Calculated properties

| formula | symmetry | case | theory | remark | result |
|---|---|---|---|---|---|
| WCuAl | Imma | - | PET-OMAD-S (machine-learned potential) | - | isotropic shear modulus μ (Hill approximation) 101.8 GPa; Young's modulus (Voigt–Reuss–Hill average) 260.8 GPa; polycrystalline Poisson's ratio ν (Hill average) 0.281; longitudinal sound speed in the polycrystalline material 5.396 km/s; polycrystalline transverse sound velocity 2.977 km/s; Debye temperature from elastic constants 417.7 K |
| Na3TaS4 | I-42m | - | MACE-MPA-0 (machine-learned potential) | - | bulk modulus B0 22 GPa |
| CaAu4As2 | R-3m | - | SOGGA | - | average DOS within approximately ±0.2 eV of the Fermi level 0.181 states/eV per atom |
| Ir3Co2 | Cmmm | - | r2SCAN | doubtful | minimum optical phonon frequency ω_min at the Γ point (imaginary modes negative) 108.0 cm^-1 |
| MgCN2 | R-3m | -1.5% biaxial strain in the (11-20) plane, other dimensions held | r2SCAN | doubtful | effective mass of electrons 0.95 m0 |
| Ag4Au4Al | Cm | (001) biaxial strain, ε = -2% | r2SCAN | - | calculated bandgap energy 0.00 eV |
| Ti3PbO | Pm-3m | - | SevenNet-0 (machine-learned potential) | - | isotropic shear modulus μ (Hill approximation) 47.20 GPa; Young's modulus (Voigt–Reuss–Hill average) 130.6 GPa; C11 229.9 GPa; C12 164.3 GPa; C44 60.24 GPa; polycrystalline Poisson's ratio ν (Hill average) 0.383 |
| LiHg2TlO4 | I-42m | - | PBEsol | without LO-TO splitting | highest phonon wavenumber at q = 0 (without LO–TO splitting) 472 cm^-1 |
| Mg5HgS4Se2 | P3m1 | (11-20) biaxial strain, ε = -3% | LAK | - | calculated min. direct gap 1.800 eV |
| W2Mo4AlGa | P-1 | ordered variant in Pmmm | r2SCAN | - | V/N 15.2 Å3/atom |
| Zn2Hg3Te5 | I-4m2 | - | Stillinger-Weber (force field) | - | V/N 31.5 Å3/atom |
| FeV2TeS5 | Cm | - | LDA | doubtful: it includes the strain energy of another functional's geometry | heat of formation -0.82 eV/atom |